Compound; Symmetry; System; Theory; Remark; Result
hexagonal GaN; -; interstitial Ir atom (Ir_i), charge 0, spin 1/2, about Cs symmetry, nucleus: Ga with 4 N at 1.88 to 1.96 Å, 3.63 Å from the atom with the most spin, mean of 2 alike; HSE; the isotropic part lacks core polarization; "⁶⁹Ga principal hyperfine coupling constant (smallest in magnitude) -2.15 MHz; intermediate-magnitude principal value of the ⁶⁹Ga hyperfine tensor -3.05 MHz; principal value of A(⁶⁹Ga) with the greatest magnitude 6.84 MHz"
Ni2Si; Pnma; V_Si–Cl complex, Cl coordinated by 9 Ni, vacancy formation energy included, Cl referenced to Cl2 gas and removed Si to elemental Si; r²SCAN; not checked against measurements; "solution energy without ZPE correction 3.75 eV; zero-point-corrected energy of solution ΔE_sol 3.76 eV"